When (Gd, Nb) co-doped monoclinic Hf0.5Zr0.5O2 (P21/c) with 12.5% Gd and 12.5% Nb on the cation sites (cell and ions relaxed to zero stress, single Hf12Zr12Gd4Nb4O64 SQS cell) is calculated with r²SCAN+rVV10, the density ρ is 7.785 g cm⁻³ and the effective frequency of the polar phonons is 329 cm⁻¹.

When tetragonal (P42/nmc) HfO2 with Al on 3.12% of the cation sites and Ta on 3.12% of the cation sites (stress-free, one quasi-random Hf30AlTaO64 cell) is calculated with r²SCAN+rVV10 (remark: the tetragonal cell is distorted, and is tetragonal only on average), the density ρ is 10.320 g cm⁻³.

We ran r²SCAN+rVV10 on wurtzite Al0.75Sc0.25N with Y on 8.33% of the cation sites ((0001) film at -2% biaxial strain, one quasi-random Al32Sc12Y4N48 cell) and found that its density ρ is 3.647 g cm⁻³, its effective polar phonon frequency normal to the c axis is 610 cm⁻¹ and its effective polar phonon frequency parallel to c is 511 cm⁻¹.

We ran rev-vdW-DF2 on solid Ru(C16H36Si4)(CO)3 (C16H36Si4 has SMILES C[Si](C)(C)C1=C([Si](C)(C)C)C([Si](C)(C)C)=C1[Si](C)(C)C) (molecular solid, space group: P21/c, formula units per primitive cell: 4) and found that its density ρ is 1.355 g cm⁻³ and its unit cell dimension along the unique axis is 16.027 Å.

We ran GGA-PBEsol on a random distribution of P on the Ir sublattice of iridium in Fm-3m, No. 225 (c = 12.0/100 per lattice site) (remark: many defects may have changed form on relaxing; not fully relaxed) and found that its density ρ is 20.3 g cm⁻³ and its relative volume difference from the pristine crystal with the same number of sites (uncertain by 0.5 percentage points or more) is 0.4 %.

We ran rev-vdW-DF2 on crystalline In(acac)3 (hypothetical P21/c molecular crystal with 4 formula units in the primitive cell, packing taken from the Cr analog) and found that its density ρ is 1.618 g cm⁻³, its unit cell dimension along the unique axis is 7.478 Å and its wavenumber of the lowest-lying optical phonon at the Brillouin zone center is 2 cm⁻¹.

We ran r²SCAN+rVV10 on Ca-doped m-Hf0.5Zr0.5O2 (P21/c), 3.12 cat% Ca, with 1.56% compensating O vacancies (Zr16Hf15CaO63 SQS supercell, one configuration, matched to the polar phase's (001) plane at +2% biaxial strain, own lowest-energy orientation) and found that its density ρ is 7.693 g cm⁻³ and its effective frequency of the polar phonons is 346 cm⁻¹.

When solid Ca(C2H12B2N)2(dme) (C2H12B2N has SMILES [BH3-][N+]([BH3-])(C)C) (molecular crystal, space group P-1, 4 formula units per primitive cell) is calculated with rev-vdW-DF2, the density ρ is 0.990 g cm⁻³.